HISS run on substitutional N on an O site near the amorphous SiO2/amorphous InGaZnO4 interface, 1.1 Å deep in a-InGaZnO4, measured from interface 2 (remark: one site in one model; the defect moves or rebonds away from this site; an unsure charge correction; the same calculation in HSE06 missed its lab check) finished: transition level above valence band of amorphous InGaZnO4 (+4/-1) = 2.30 eV